Computed values

| crystal | case | functional | remark | Fermi-referenced W 4f7/2 XPS binding energy calibrated to a single measured peak [eV] | E_B(W 4f7/2) − E_B(substrate W 4f7/2) [eV] | initial-state W 4f7/2 chemical shift referenced to the substrate signal [eV] | W 4f7/2 core-level shift from the substrate line (final-state part only) [eV] |
|---|---|---|---|---|---|---|---|
| pristine W(110) | surface W atom (bonded to 10 W, and to Ru of the adsorbate; 0.1 Å above the adsorbate-free surface's top heavy atom) beside intact adsorbed RuCp2, coverage = 0.88/nm2 | r²SCAN ΔSCF on r²SCAN+rVV10 geometries | its lab check passed, but had no case like this; partly dissociated, with a bond stretched by over 18% | 31.29 | -0.10 | 0.05 | -0.15 |